At the DFT-LDA level, a neutral C interstitial in NiAu3 (space group P4/mmm) (32-atom cell, Au-rich) (remark: doubtful: it includes the strain energy of another functional's geometry) shows a formation enthalpy of 0.77 eV.

At the HSE level, monoclinic intermetallic Au₄Ag₃Sn₂(001) (space group C2/m) (17.1 Å thick film) shows a density of states N(E) averaged over approximately EF ± 0.2 eV of 0.243 states/eV per atom.

At the r²SCAN level, La incorporated on the Ba sublattice (La(Ba)) (6-fold site) in trigonal Ba₅Co₅O₁₄ (barium cobalt oxide) (space group P-3m1) (1-in-5 replacement) shows a total magnetization of the cell of 10 Bohr magnetons and a highest spin magnetic moment among all atomic sites of 2.811 Bohr magnetons.

At the GGA-PBEsol level, monoclinic CaBiO₂Cl (space group P2₁/m) shows an E_f of -2.09 eV/atom.

According to GGA-PBEsol, Ag substituting for Zn in Sr4Zn2AlSi5 (space group P-6m2) (1 in 6) (remark: doubtful: the cells may differ in a second way, such as a distortion that only some of them made, so their differences needn't come from the stated change) has an energy of substitution of 0.27 eV.

At the PET-OMAD-S (machine-learned potential) level, a (010)-oriented surface of orthorhombic Sr₃InAlSi₂ (strontium indium aluminum silicide) (space group Imm2) (4.8 Å thick film) shows a surface energy σ of 0.60 J/m^2.

According to r²SCAN, orthorhombic Ba₂CdP₂ (barium cadmium phosphide) (space group Ibam) has an E_f of -1.03 eV/atom.

According to MACE-MPA-0 (machine-learned potential), tetragonal intermetallic Hf₅MnRh₄(110) (space group P4/mmm) (9.0 Å thick film) has a surface energy σ of 1.54 J/m^2.